{"compound": "gaseous AsH2(NH2)", "system": "name: aminoarsine", "method": "binary-encounter-Bethe (BEB) theory on G0W0 levels//ωB97X-D3(BJ)", "remark": "not checked against measurements", "electron-impact ionization rate coefficient (Maxwellian electrons, kT = 2 eV) [m³/s]": 2.7e-16, "electron-impact ionization rate coefficient (Maxwellian electrons, kT = 3 eV) [m³/s]": 2.1e-15, "electron-impact ionization rate coefficient (Maxwellian electrons, kT = 5 eV) [m³/s]": 1.3e-14, "electron-impact ionization rate coefficient (Maxwellian electrons, kT = 10 eV) [m³/s]": 6e-14}